Formula & Symmetry & Case & Functional & Remark & Result & measured \\
\hline
CrAsO4 & Cmcm & - & DFT-LDA & not the ground state; doubtful: it includes the strain energy of another functional's geometry & energy of formation -1.65 eV per atom & CrAsO4 (phase not stated): formation enthalpy = -1062.1 kJ/mol (298.15 K) \\
InAlN2 & P3m1 & +1% uniaxial strain along [0001] & HSE06@PBE & - & calculated band gap 1.82 eV & Al0.5In0.5N (alloy, wurtzite, P63mc): optical gap = 2.56 eV (film, sputtered on sapphire, degenerate n-type 10^20-10^21 cm-3, Burstein-Moss shifted) \\
wurtzite AlAs & - & +2% biaxial strain in the (0001) plane & GGA-PBE & - & lowest optical phonon at the zone centre (negative if imaginary) 71.34 cm⁻¹ & - \\
SiC & P63/mmc & - & GGA-PBEsol & doubtful: it includes the strain energy of another functional's geometry & energy relative to the P3m1 structure 300.9 meV/atom & - \\
Y2TaNbO8 & C2 & -2% biaxial strain in the (001) plane & GGA-PBEsol & - & hole mass (harmonic mean over directions) 1.753 m_e; energy relative to the unstrained cell 8.136 meV/atom; mean in-plane stress, positive in tension -5.303 GPa & - \\
K3Co2O4 & Cmcm & - & PBE+U & - & energy of formation -1.49 eV per atom & - \\
ScTaC2 & R-3m & -0.8% biaxial strain in the (0001) plane & r²SCAN & - & volume 11.6 Å³ per atom & - \\
Zn2Co3NiO8 & R-3m & - & PBE+U & - & net moment 0.07 μB per atom & - \\